## In4Ag (I4/m, No. 87), (110) slab, slab thickness = 14.6 Å
mTASK results
remark: doubtful: the cells may differ in a second way, such as a distortion that only some of them made, so their differences needn't come from the stated change
E_vac − EF: 3.75 eV

## HfNbTi3C5 (I4mm), Zr substituting for Hf, 1 in 5
r²SCAN results
electronic density of states near the Fermi level (within about 0.4 eV): 0.211 states/eV per atom